Formula	Symmetry	System	Method	Remark	Result
Ba4MgAg2 intermetallic	P63/mmc	Cu_{Ag}, 1 in 12	r2SCAN	-	lattice constant a 6.024 Å; length of lattice vector c 17.82 Å; avg. dopant–NN distance (11 neighbors) 3.691 Å; change in average atomic volume -0.485 %
Hf2PtGe2 (hafnium platinum germanide)	C2/m	(010) surface plane, 8.1 Å film	HSE06	doubtful: it includes the strain energy of another functional's geometry	specific surface energy 1.99 J m-2
Hf2VSnSe8 (hafnium vanadium tin selenide)	P2/m	2D sheet, 1 layer	r2SCAN+D3(BJ)	not the ground state	E_vac − EF 5.91 eV
MnPdS2 (manganese palladium sulfide)	R-3m	-	PBEsol	doubtful: it relaxed to a cell whose proportions differ from the given one's by over 8%	net magnetization 0.49 Bohr magnetons per atom
Hf4Ti3N7 (hafnium titanium nitride)	R3m	O_{N} (site 7 of 7), 4.76% O	HSE03	-	DOS within ~0.4 eV of EF 0.318 states/eV per atom
Sn2PtSe6 (tin platinum selenide)	P-31m	neutral Se_{Sn}, 27-atom cell	HISS	-	computed max. energy gap near EF 1.545 eV; computed energy separation between the highest filled and lowest empty states 1.545 eV
IrO2	P42/mnm	Be substituting for Ir, 1 in 8	PBEsol	-	substitution energy E_sub -2.57 eV
Nb7Au intermetallic	P4/mmm	neutral V_{Au}, 32-atom cell	PBEsol	-	DOS within ~0.4 eV of EF 0.966 states/eV per atom